r2SCAN molecular dynamics predicts that the recoil ejection of Si from the surface of F-Si(111) with one Si-F bond on each topmost Si atom (Si given 13.01 eV along the outward surface normal, 4 Si-Si bonds to the rest of the surface, Δz = 2.36 Å below the highest atom, 1.15 nm² cell, 0 K, single run) has an atomic-sphere-projected spin magnetic moment of the silicon at 5.8 fs into the trajectory of 0.00 Bohr magnetons, an atomic-sphere-projected spin magnetic moment of the silicon at 12.03 fs into the trajectory of 0.00 Bohr magnetons, an atomic-sphere-projected spin magnetic moment of the silicon at 17.71 fs into the trajectory of 0.00 Bohr magnetons, an atomic-sphere-projected spin magnetic moment of the silicon at 25.49 fs into the trajectory of 0.01 Bohr magnetons, an atomic-sphere-projected spin magnetic moment of the silicon at 34.48 fs into the trajectory of 0.08 Bohr magnetons and an atomic-sphere-projected spin magnetic moment of the silicon at 42.85 fs into the trajectory of 0.08 Bohr magnetons.
r2SCAN molecular dynamics gives the recoil ejection of Si from the surface of α-cristobalite SiO2(101) with 4.9 single silanols per nm², then modified (OH replaced by Cl: 1.2 per nm²) (T = 0 K, cell area A = 1.63 nm², E<sub>recoil</sub> = 30.48 eV, outward and ⊥ surface, Si bound to 4 substrate O atoms, height −2.77 Å relative to the topmost atom, single trajectory) an atomic-sphere-projected spin magnetic moment of the silicon at 35.39 fs into the trajectory of 0.24 Bohr magnetons, an atomic-sphere-projected spin magnetic moment of the silicon at 42.57 fs into the trajectory of 0.30 Bohr magnetons, an atomic-sphere-projected spin magnetic moment of the silicon at 53.07 fs into the trajectory of 0.36 Bohr magnetons, an atomic-sphere-projected spin magnetic moment of the silicon at 63.57 fs into the trajectory of 0.43 Bohr magnetons and an atomic-sphere-projected spin magnetic moment of the silicon at 75.57 fs into the trajectory of 0.47 Bohr magnetons.